Calculated properties

| Crystal | Space group | Theory | Remark | Piezoelectric strain constant d14 [pC/N] | Piezoelectric strain constant d25 [pC/N] | Piezoelectric strain constant d36 [pC/N] |
|---|---|---|---|---|---|---|
| CdSeTeZn | I212121 | r2SCAN+rVV10 and r2SCAN | signs depend on the cell's orientation | -3.4 | -3.3 | -2.6 |